DFT results

Compound	Space group	Method	Remark	Result
AuCo₃Sc₄	P4/mmm	r2SCAN	-	bare intraband plasma frequency ħω_p 4.54 eV; lowest plasmon energy 13.09 eV; percentage of solar radiation absorbed by an opaque slab 50 %; VLT (10 nm film) 31 %; energy width ΔE of the hyperbolic window 0.00 eV; average interband ε₂ between 800 and 2500 nm 15
MgCa₂TeO₆	C2/m	r2SCAN	-	shear modulus 73.3 GPa; tensile modulus 187 GPa; Poisson ratio 0.28; ρ 4.65 g/cm^3; bulk modulus 138 GPa; universal anisotropy index A^U 0.29
ordered Sc₂Hf₀.₅Zr₀.₅	C2/c	r2SCAN	-	Sc 3d partial density of states at the Fermi level per eV per Sc atom 0.82; Hf 5d partial density of states at the Fermi level per eV per Hf atom 0.86; Zr 4d partial density of states at the Fermi level per eV per Zr atom 0.85
Rh₂BaP₄	I4/mmm	r2SCAN	metallic, and in good metals electrons carry most of the heat	bulk/shear modulus ratio 2.08; longitudinal sound velocity v_L 5.79 km/s; shear sound velocity 3.14 km/s; v_m 3.50 km/s; Debye temperature θ_D 391 K; lower limit of lattice thermal conductivity 0.94 W/m-K